DFT results

PBEsol predicts that Zn2AsI [I-42d] (carriers: holes, per-atom: 0.05) has a superconducting critical temperature T_c at a hole concentration of 0.05 per atom of 0.6 K, a superconducting transition temperature from anisotropic theory with 0.05 holes per atom of 0.7 K, an electron-phonon coupling constant λ at a doping of 0.05 holes per atom of 0.45 and a logarithmically averaged phonon frequency ω_ln for hole doping of 0.05 per atom of 8.6 meV.